Computed values

Calculations on CuLiO2 [C2/m, #12] (at p = 10 GPa) with DFT (PBEsol) (remark: doubtful) yield a calculated band gap of 0.17 eV.
With PBEsol+SOC, we obtain for a sheet of GeSe (+3% biaxial strain in its plane) a calculated band gap of 1.10 eV.
With HSE06@PBE, we obtain for rubidium hexafluorogermanate [P-3m1, #164] a calculated band gap of 8.09 eV.
Calculations on ordered Ga0.875Al0.125P0.375As0.625 [Cm, #8] (ε_[001] = -3%, uniaxial) with PBE+D3(BJ) yield a calculated band gap of 0.71 eV.
Calculations on I3KSr [P4/mbm, #127] with HSE06@PBE yield a calculated band gap of 4.32 eV.
With r2SCAN meta-GGA, we obtain for NbO6Sr2W [P4/m, #83] (at p = 12 GPa) a calculated band gap of 0.00 eV.
Calculations on ordered Zr0.25Ti0.75O2 [C2/m, #12] with RPBE yield a calculated band gap of 2.08 eV.
With PBEsol+D3(BJ), we obtain for ordered NaPbCl1.5I1.5 [P-4m2, #115] a calculated band gap of 1.88 eV.